When Si3CGe2 (P3m1) is calculated with PBEsol, the unit-cell edge length a is 3.643 angstrom and the lattice parameter c is 9.113 angstrom.
We ran PET-MAD-S 1.6 (machine-learned potential) on orthorhombic LiSi2As3 (Imm2, No. 44) and found that its cell volume per atom is 21.6 A^3/atom.
When the (10-10) surface of hexagonal Sc6RuGa2 (P-62m, No. 189) (13.2 Å thin film) is calculated with HSE06, the work function Φ is 3.24 eV.
When Pb incorporated on the Ga sublattice (Pb_Ga) (site 1 of 3) in orthorhombic La2Pt3InGa4 (C222, No. 21) (site fraction 1/12) is calculated with optB86b-vdW (remark: doubtful: it includes the strain energy of another functional's geometry), the ΔE_sub is 1.24 eV.
When monoclinic Pb3Hg3SeTe2S3 (Cm, No. 8) is calculated with MN12-SX, the calculated bandgap is 1.16 eV.
We ran r2SCAN on Li incorporated on the Ag sublattice (Li_Ag) (next to 10 Ag and 2 Al) in monoclinic Ag2Al (P2/m, No. 10) (site fraction 1/16) (remark: doubtful) and found that its D(E) averaged from about 0.4 eV below to about 0.4 eV above E_F is 0.251 states/eV per atom.
We ran SOGGA11 on tetragonal MnCo2Ga4 (P4/mmm, No. 123) and found that its D(E) averaged from about 0.4 eV below to about 0.4 eV above E_F is 0.645 states/eV per atom and its largest local magnetic moment (spin contribution) is 2.177 Bohr magnetons.
We ran HSE06+D3 on a 2D slab of monoclinic GeSSe (P2_1/c, No. 14) (number of layers: 1) and found that its energy of cleavage is 0.17 J/m2.